Computed values

rev-vdW-DF2 run on reaction ScCp2Cl* → ScCp2* + Cl* on Al/Sc-terminated Al3Sc(111) precovered with 2.5 (Cp) per nm², in-plane cell area 2.03 nm² (remark: the surface itself rearranges) finished: dTS(Sc-Cl), breaking bond = 3.77 Å, abs(ν_imag) at the TS, rigid slab = 27 1/cm, q_Bader(ads) at the TS = -0.36 e, change in forward activation energy on including zero-point energy = -0.01 eV